Simulation summary

amorphous In-Ga-Zn oxide (In:Ga:Zn = 1:1:4), H on metal at an O vacancy holding one H (charge -1; with two electrons trapped on metals) by LAK on r2SCAN geometries (remark: such values missed their lab check, which had only other elements; a learned potential made the glass; most sites may ionize in a larger cell; some sites include a lasting rearrangement of the glass; most sites are probably less stable than at charge +1) => size of the quadrupole coupling C_Q of ²H (mean over 12 sites) 0.064 MHz, size of the quadrupole coupling C_Q of ²H (lowest of 12 sites) 0.049 MHz, size of the quadrupole coupling C_Q of ²H (highest of 12 sites) 0.085 MHz, scatter (1σ) of the size of the quadrupole coupling C_Q of ²H (over 12 sites) 0.013 MHz, size of the quadrupole coupling C_Q of ²H (mean over the 3 sites where it's bonded to 1 Ga and 1 Zn) 0.066 MHz, size of the quadrupole coupling C_Q of ²H (mean over the 5 sites where it's bonded to 2 Zn) 0.064 MHz
amorphous InGaZnO4 of low density (4.75 g/cm³), H on metal at an O vacancy holding one H (charge +1) by r²SCAN (remark: such values missed their lab check, which had only other elements; a learned potential made the glass; some sites include a lasting rearrangement of the glass) => size of the quadrupole coupling C_Q of ²H (mean over 23 sites) 0.058 MHz, size of the quadrupole coupling C_Q of ²H (lowest of 23 sites) 0.028 MHz, size of the quadrupole coupling C_Q of ²H (highest of 23 sites) 0.082 MHz, scatter (1σ) of the size of the quadrupole coupling C_Q of ²H (over 23 sites) 0.015 MHz, size of the quadrupole coupling C_Q of ²H (mean over the 7 sites where it's bonded to 1 In and 1 Ga) 0.065 MHz, size of the quadrupole coupling C_Q of ²H (mean over the 3 sites where it's bonded to 1 In and 1 Zn) 0.056 MHz
amorphous In-Ga-O with In:Ga = 3:1, H on metal at an O vacancy holding two H (charge +2) by LAK on r2SCAN geometries (remark: such values missed their lab check, which had only other elements; a learned potential made the glass; some sites include a lasting rearrangement of the glass) => size of the quadrupole coupling C_Q of ²H (mean over 4 sites) 0.076 MHz, size of the quadrupole coupling C_Q of ²H (lowest of 4 sites) 0.043 MHz, size of the quadrupole coupling C_Q of ²H (highest of 4 sites) 0.103 MHz, scatter (1σ) of the size of the quadrupole coupling C_Q of ²H (over 4 sites) 0.025 MHz